| compound | case | method | remark | result |
|---|---|---|---|---|
| a free-standing (011) film of 8 cation layers cut from polar orthorhombic (Pca21) ZrO2 | polar axis c, with 1 × (O added as a peroxide) on each face per 38 Å² cell, faces named by its polarization as cut | one-shot HSE06 on r2SCAN+rVV10 orbitals and geometries | not checked against measurements; the film left that phase as it relaxed, and what it became depends on the search; the k-mesh can miss a band edge | IP of the P+ surface 7.25 eV; IP on the negative side of the polarization 7.25 eV; electron affinity (positive polarization face) 1.90 eV; E_vac − E_CBM at the negative polar face 1.91 eV; calculated band gap E_g (counting any surface states) 5.35 eV |
| free-standing (100) slab of antipolar orthorhombic (Pbca) HfO₂ with 6 cation layers | indices defined for lattice constants 10.0, 5.2, 5.0 Å, nothing adsorbed | r2SCAN+rVV10 | the same calculation in HSE06 missed its lab check; the k-mesh can miss a band edge | ionisation potential from the bulk valence band maximum averaged over the two faces 7.98 eV |
| freestanding (011)-oriented monoclinic Hf₀.₅Zr₀.₅O₂ (P21/c) thin film with a thickness of 8 cation layers | alternate-plane Hf/Zr ordering, ε_biaxial = -1.5%, bare surfaces | HSE06 on r2SCAN+rVV10 geometries | this method missed its lab check; the k-mesh can miss a band edge | bulk-based ionization potential (IP) of the surface with higher E_vac 8.06 eV; bulk-referenced ionization potential on the side with the lower vacuum level 7.92 eV |